DFT results

tetragonal ZrOS [No. 129], S-site As, substituted fraction x = 1/8 by PBE+D2 (remark: doubtful) -> net spin magnetisation per cell 0.259 Bohr magnetons, maximum spin magnetic moment on a single atom 0.059 Bohr magnetons
Cs2HF [R-3m], (11-20) surface, 4.4 Å film by GGA-PBE -> E_vac − E_VBM 3.12 eV
clinopyroxene NaTiSi2O6, neutral Ti vacancy, 40-site supercell, all Δμ = 0 relative to the elemental phases by SevenNet-0 (machine-learned potential) -> energy of formation 3.36 eV
PtCuAl4 [No. 97], (100) face, film 9.1 angstroms in thickness by GGA-PBE (remark: doubtful) -> electronic density of states near the Fermi level (within about 0.2 eV) 0.333 states/eV per atom
η-AuSn4 [No. 68], (001) face, film 6.5 angstroms in thickness by r²SCAN -> work function 4.15 eV
ZnCdO2 [No. 115] by GGA-PBEsol -> length of lattice vector a 3.364 Å, cell parameter along the c axis 4.909 Å
CdHgTe2 [No. 123] by GGA-PBEsol (remark: doubtful: it includes the strain energy of another functional's geometry) -> enthalpy of mixing ΔH_mix from the Fm-3m end members CdTe and HgTe 0.650 meV atom⁻¹
Mg4CdO5 [No. 87] by GGA-PBE -> length of lattice vector a 6.926 Å, cell parameter along the c axis 4.388 Å
YSc2AlN4 [No. 10] by GGA-PBE -> average distance d_avg from Sc to the 6 nearest atoms 2.270 Å, average distance d_avg from Al to the 6 nearest atoms 2.232 Å
WTe2, isolated sheet, biaxial strain ε∥ = -0.75% by HSE -> E_vac − E_VBM 4.98 eV
FeCoNi [No. 44], (010) face, film 3.5 angstroms in thickness by GGA-PBEsol -> electronic density of states near the Fermi level (within about 0.2 eV) 1.524 states/eV per atom, spin polarization ratio near the Fermi energy -77.62 %, maximum spin magnetic moment on a single atom 2.749 Bohr magnetons
MoReS2Te2 [No. 44], Te-site As (next to 2 Mo and 1 Re), substituted fraction x = 1/8 by GGA-PBE -> electronic density of states near the Fermi level (within about 0.4 eV) 0.366 states/eV per atom